Calculated properties

PBE+D3 run on Al2AsP in R3m, (11-20) surface, slab thickness = 4.0 Å (remark: doubtful: it includes the strain energy of another functional's geometry) finished: specific surface energy = 0.84 J m⁻²
rigid-ion Morse (force field) run on Ruddlesden-Popper Ba2O4Zr, (001) surface, slab thickness = 20.2 Å finished: specific surface energy = 0.62 J m⁻²
DFT-PBE run on K4BePAs in R3m, (11-20) surface, 14.2 Å film finished: specific surface energy = 0.31 J m⁻²
DFT-PBEsol run on CGe4Si5 in Imm2, (100) surface, slab thickness = 3.7 Å finished: specific surface energy = 0.92 J m⁻²
PET-OMat-S (machine-learned potential) run on CuPt-ordered AsGa2P, (11-20) surface, slab thickness = 8.0 Å finished: specific surface energy = 0.61 J m⁻²
WC run on Si2TaTi in Immm, (100) surface, slab thickness = 5.4 Å (remark: doubtful: it includes the strain energy of another functional's geometry) finished: specific surface energy = 2.27 J m⁻²
DFT-PBEsol run on CrGeNb in P-62m, (10-10) surface, slab thickness = 17.4 Å (remark: doubtful) finished: specific surface energy = 2.77 J m⁻²
DFT (LDA) run on Al2AsSb in R3m, (11-20) surface, slab thickness = 14.6 Å finished: specific surface energy = 0.73 J m⁻²
DFT-r2SCAN run on Cd in I4/mmm, (001) surface, slab thickness = 13.0 Å finished: specific surface energy = 0.87 J m⁻² [experiment: Cd (phase not stated): mean surface energy 0.67 J/m² (573 K)]
DFT-PBE run on PbGeO4 in Cmmm, (010) surface, 13.7 Å film finished: specific surface energy = 0.61 J m⁻²
PET-MAD-S 1.6 (machine-learned potential) run on NbSn2 in Fddd, (010) surface, slab thickness = 9.9 Å finished: specific surface energy = 1.20 J m⁻²
PBE+D4 run on InP, (110) surface, slab thickness = 18.7 Å (remark: doubtful: it includes the strain energy of another functional's geometry) finished: specific surface energy = 0.82 J m⁻² [experiment: surface energy 0.86 J/m² (single crystal, (110) face, indentation bend fracture)]
PBEsol+D3(BJ) run on O4SiSn in Pmn2_1, (100) surface, slab thickness = 5.9 Å (remark: doubtful: it includes the strain energy of another functional's geometry) finished: specific surface energy = 1.42 J m⁻²
PET-OMat-S (machine-learned potential) run on 4H-ZnS in P63mc, (10-10) surface, 13.3 Å film finished: specific surface energy = 0.52 J m⁻²
MACE-MPA-0 (machine-learned potential) run on GeO4Zr in I4_1/a, (001) surface, slab thickness = 5.3 Å finished: specific surface energy = 0.87 J m⁻²
DFT-PBE run on Al3AsGaSb3 in R3m, (11-20) surface, slab thickness = 8.6 Å finished: specific surface energy = 0.50 J m⁻²
DFT-PBEsol run on MgS in P63mc, (10-10) surface, 10.4 Å film finished: specific surface energy = 0.70 J m⁻²
PET-OMAD-S (machine-learned potential) run on AlN2Sc in P3m1, (11-20) surface, slab thickness = 5.0 Å finished: specific surface energy = 1.65 J m⁻²
DFT-PBEsol run on CdHgSeTe in R3m, (11-20) surface, slab thickness = 9.1 Å (remark: doubtful: it includes the strain energy of another functional's geometry) finished: specific surface energy = 0.22 J m⁻²
EAM (force field) run on MoSi2-type AlAu2, (001) surface, slab thickness = 17.5 Å finished: specific surface energy = 1.40 J m⁻²
r²SCAN+SOC run on TiWO4 in I-4m2, (100) surface, 3.9 Å film (remark: doubtful: it includes the strain energy of another functional's geometry) finished: specific surface energy = 0.89 J m⁻²
DFT (LDA) run on BaCuO3Sr in Imm2, (010) surface, slab thickness = 4.0 Å (remark: doubtful: it includes the strain energy of another functional's geometry) finished: specific surface energy = 1.13 J m⁻²
SevenNet-0 (machine-learned potential) run on As2Ga3Sb in Imm2, (010) surface, slab thickness = 18.5 Å finished: specific surface energy = 0.56 J m⁻²
PBEsol+D3 run on GeO4Si in P2_1/c, (001) surface, slab thickness = 4.7 Å (remark: doubtful: it includes the strain energy of another functional's geometry) finished: specific surface energy = 1.50 J m⁻²
optB86b-vdW run on CoGePtSi in P2_1, (100) surface, slab thickness = 4.8 Å (remark: doubtful: it includes the strain energy of another functional's geometry) finished: specific surface energy = 1.04 J m⁻²
PET-MAD-S 1.6 (machine-learned potential) run on C6Ta5Zr in C2/m, (100) surface, slab thickness = 14.4 Å finished: specific surface energy = 3.72 J m⁻²
DFT-PBE run on Ta2Mo2CN in I-4m2, (100) surface, 4.3 Å film (remark: doubtful: it includes the strain energy of another functional's geometry) finished: specific surface energy = 2.13 J m⁻²
PET-OMat-S (machine-learned potential) run on wurtzite ZnSe in P63mc, (11-20) surface, 6.0 Å film finished: specific surface energy = 0.28 J m⁻² [experiment: ZnSe (F-43m): surface energy 0.6 J/m² ((110) face, fracture energy, fracture experiments)]
PET-OMAD-S (machine-learned potential) run on Cd4HgS5 in I-4m2, (100) surface, slab thickness = 6.3 Å finished: specific surface energy = 0.41 J m⁻²
r²SCAN+D3(BJ)-ATM run on InN2Sc in Cm, (010) surface, slab thickness = 5.3 Å (remark: doubtful: it includes the strain energy of another functional's geometry) finished: specific surface energy = 1.79 J m⁻²
SevenNet-0 (machine-learned potential) run on AlGaO3 in R-3, (11-20) surface, slab thickness = 7.4 Å finished: specific surface energy = 1.38 J m⁻²
r²SCAN+D4 run on Hg2MgS2Se in P3m1, (11-20) surface, slab thickness = 8.4 Å (remark: doubtful: it includes the strain energy of another functional's geometry) finished: specific surface energy = 0.39 J m⁻²